Formula & Space group & System & measured & Method & Remark & Result \\
\hline
GaNZr$_{2}$ & #160 & (11$\bar{2}$0)-oriented surface, 9.7 Å thick film & - & DFT-PBEsol & - & WF 3.0 eV \\
Ruddlesden-Popper Ba$_{2}$O$_{4}$Sn & - & lithium-for-tin substitution, 1/5 substitution & - & optB86b-vdW & - & theoretical largest energy gap near the Fermi level 2.947 eV; theoretical highest occupied to lowest unoccupied eigenvalue gap 0.000 eV \\
Au4Al & I4/m & (101) surface, 11.6 Å film & - & DFT-PBEsol & - & E$_{surf}$ 1.2 J/m² \\
FeNiPt$_{2}$ & #123 & iridium-for-nickel substitution, 1/8 substitution & - & DFT-r2SCAN & - & DOS within ~0.4 eV of E$_{F}$ 0.652 states/eV per atom; electron spin polarization in an energy window around E$_{F}$ -47.09 %; cell spin magnetic moment 40.92 μ_B; maximum local spin moment 3.498 μ_B \\
Ti6TaCo5 & Immm & - & - & DFT-r2SCAN & doubtful & shear modulus (VRH average) 76.28 GPa; Hill Young's modulus E$_{H}$ 195.8 GPa; Hill-averaged Poisson ratio 0.283; longitudinal wave velocity of the polycrystalline aggregate 5.774 km s⁻¹; transverse sound velocity v$_{t}$ of the polycrystalline aggregate 3.174 km s⁻¹; Θ$_{D}$ (elastic) 437.6 K \\
Pd$_{2}$SnTi & - & film with its surfaces parallel to the (100) planes, ~8 Å slab cut parallel to {110} of the tetragonal parent structure, with Rh occupying the outermost Pd sites & - & PBEsol+DMFT & - & largest long-lived d-shell local moment in the paramagnetic state 0.770 μ_B; largest instantaneous d-shell magnetic moment 1.727 μ_B; ratio of the quasiparticle effective mass to the band mass 1.469 \\
Au$_{3}$In$_{2}$Pd & #12 & - & - & DFT-HSE06 & doubtful: it includes the strain energy of another functional's geometry & heat of formation -0.3 eV/atom \\
InSb & #156 & germanium-for-antimony substitution, 1/18 substitution & - & DFT-r2SCAN & - & a-axis lattice constant 4.602 angstrom; c 7.579 angstrom; average bond length at the dopant site (4 nearest neighbors) 2.639 angstrom; ΔV/V (per-atom volumes) -1.298 % \\
Mo$_{3}$S$_{4}$Se$_{4}$Ta & #1 & arsenic-for-selenium substitution (site 3 of 4), 1/8 substitution & - & DFT (LDA) & doubtful: it includes the strain energy of another functional's geometry & ΔE$_{sub}$ 1.5 eV \\
AgInSe$_{2}$ & - & film with its surfaces parallel to the (11$\bar{2}$0) planes, film thickness ~9 Å, plane indexed on the ordered lattice & - & DFT-r2SCAN & - & theoretical E$_{g}$ (direct) 1.054 eV \\
MgCN2 & F222 & - & - & PET-OMat-S (machine-learned potential) & - & average volume per atom 14 Å3/atom \\
HfSb$_{2}$ & #140 & tantalum-for-hafnium substitution, 1/8 substitution & - & DFT-r2SCAN & - & a-axis lattice constant 6.799 angstrom; c 6.138 angstrom; average bond length at the dopant site (10 nearest neighbors) 2.984 angstrom; ΔV/V (per-atom volumes) -0.998 % \\
Sb$_{3}$Sn & #25 & neutral antimony vacancy (next to 6 Sb), 32-atom supercell, Sn-rich conditions & - & DFT-r2SCAN & doubtful & energy of formation 1.3 eV \\
Al$_{6}$As$_{6}$GaP & #160 & - & - & DD-PBE0 & - & theoretical largest energy gap near the Fermi level 1.935 eV; theoretical highest occupied to lowest unoccupied eigenvalue gap 1.935 eV \\
AgScYZn & #216 & - & - & DFT-PBEsol & - & C44 40.62 GPa; Hill-averaged Poisson ratio 0.324; longitudinal wave velocity of the polycrystalline aggregate 4.416 km s⁻¹; transverse sound velocity v$_{t}$ of the polycrystalline aggregate 2.255 km s⁻¹; Θ$_{D}$ (elastic) 273.9 K \\
HfMgZn$_{2}$ & #225 & lithium-for-magnesium substitution, 1/8 substitution & - & r2SCAN+SOC & - & ΔE$_{sub}$ -0.1 eV \\
In$_{2}$NTi$_{2}$ & #12 & - & - & DFT-r2SCAN & - & a-axis lattice constant 5.423 angstrom; b lattice parameter 3.131 angstrom; c 9.873 angstrom; volumetric mass density 6.840 g cm⁻³; average nearest-neighbor distance 2.398 angstrom; mean separation ⟨d⟩ between nitrogen and its 6 closest neighbors 2.112 angstrom \\
Pt$_{2}$SnSr$_{2}$ & #15 & - & - & DFT-r2SCAN & - & shortest interatomic distance 2.723 angstrom \\
1T-Te$_{2}$Ti & - & scandium-for-titanium substitution, 1/9 substitution & - & OFR2 & doubtful: it includes the strain energy of another functional's geometry & ΔE$_{sub}$ -0.8 eV \\
TiNb3C2As2 & P3m1 & (11-20) surface, 8.2 Å film & - & DFT-r2SCAN & - & E$_{surf}$ 2.4 J/m² \\
Ta$_{4}$W & - & film with its surfaces parallel to the (100) planes, ~7 Å thick ({210} of the parent cubic lattice), outermost Ta replaced by Nb & - & DFT-HSE06 & - & WF 4.0 eV \\
In$_{6}$SSe$_{5}$ & #156 & chlorine-for-sulfur substitution, 1/4 substitution & - & r2SCAN+rVV10 & doubtful: the moment doesn't fit the electron count, so bands are partly filled on this k-mesh & cell spin magnetic moment 0.556 μ_B; maximum local spin moment 0.054 μ_B \\
8H-CSi & - & indium-for-silicon substitution (site 3 of 4), In doping level: 12.5% & undoped CSi (8H, P63mc): band gap = 2.86 eV (indirect, exciton gap) & r2SCAN+rVV10 & - & theoretical largest energy gap near the Fermi level 0.226 eV; theoretical highest occupied to lowest unoccupied eigenvalue gap 0.000 eV \\
BaCaCdSb$_{2}$ & #36 & (100)-oriented surface, 4.7 Å thick film & - & DFT-r2SCAN & - & CBM depth below vacuum 2.9 eV \\
MgSc2Ni & P4/mmm & (110) surface, 9.0 Å film & - & DFT-HSE06 & - & theoretical E$_{gap}$ 0.0 eV \\
O$_{4}$RuTa & #109 & (110)-oriented surface, 9.6 Å thick film & - & DFT-r2SCAN & - & IP 6.3 eV \\
InGaAl2O6 & C2/c & (001) surface, 7.8 Å film & - & DFT-r2SCAN & - & IP 6.9 eV \\
HfNbInC & P-3m1 & - & - & DFT-PBEsol & - & heat of formation -0.6 eV/atom \\
HfSb & #198 & - & - & r2SCAN+SOC & - & heat of formation -0.6 eV/atom \\
Ge$_{2}$Si$_{2}$Sn & #12 & (110)-oriented surface, slab thickness 8.0 Å, H-passivated & - & MACE-MPA-0 (machine-learned potential) & - & surface energy referenced to the bulk and molecular H$_{2}$ 0.257 J/m² \\
Mg2C & P-3m1 & - & - & rSCAN & doubtful: it includes the strain energy of another functional's geometry & heat of formation 0.5 eV/atom \\
Ge$_{3}$SSn$_{2}$Te$_{4}$ & #8 & gallium-for-germanium substitution (6-fold site), 1/9 substitution & - & DFT-PBEsol & doubtful: it relaxed to a cell whose proportions differ from the given one's by over 8% & ΔE$_{sub}$ -0.2 eV \\